Simulation summary

formula & symmetry & system & theory & result & experimental value \\
\hline
Fe3GaSi2 & P6/mmm, no. 191 & +0.8% biaxial strain in the (0001) plane & TM & electronic DOS in a window of about ±0.4 eV centered on the Fermi energy 0.457 states/eV per atom; largest local spin magnetic moment μ_spin 1.640 μ_B & - \\
α-antimony tritelluride & - & -1.6% uniaxial strain along [1-100] & r²SCAN+D3(BJ) & lattice parameter a 4.233 Å; c-axis length 31.15 Å; volumetric mass density 6.389 g/cm³; average nearest-neighbor distance 3.016 Å; shortest Te–neighbor distance in the first coordination shell 2.981 Å; maximum distance from Te to its first-shell neighbors 3.159 Å & unstrained Sb2Te3 (hexagonal, R-3m): a = 4.25, c = 30.48 Å; unstrained Sb2Te3 (trigonal, R-3m): density 6.505 g/cm³ \\